{"formula": "(110) surface of copper, initially bare, with 16.7 chlorine atoms added per square nanometer", "case": "recoil ejection of Cl from the surface, PKA: Cl with 2 Cl–Cu bonds to the surface, depth from topmost atom: 2.61 Å, E_PKA = 5.866 eV, direction: outward normal, cell: 0.72 nm², temperature: 0 K, one trajectory", "xc": "r2SCAN molecular dynamics", "atomic-sphere magnetic moment of the Cl at t = 9.37 fs [μ_B]": 0.00, "atomic-sphere magnetic moment of the Cl at t = 19.5 fs [μ_B]": 0.00, "atomic-sphere magnetic moment of the Cl at t = 29.69 fs [μ_B]": 0.00, "atomic-sphere magnetic moment of the Cl at t = 40.27 fs [μ_B]": 0.00, "atomic-sphere magnetic moment of the Cl at t = 49.9 fs [μ_B]": 0.00, "atomic-sphere magnetic moment of the Cl at t = 62.9 fs [μ_B]": 0.00}